Computed values

1. RhPd2Pt2 (space group C2/m): r2SCAN mean Bader atomic volume of rhodium 14.0 Å3, mean Bader atomic volume of palladium 14.0 Å3, mean Bader atomic volume of platinum 16.2 Å3
2. tetragonal Ga2LaY (space group P4/mmm): r2SCAN mean Bader atomic volume of lanthanum 24.7 Å3, mean Bader atomic volume of yttrium 17.2 Å3, mean Bader atomic volume of gallium 28.4 Å3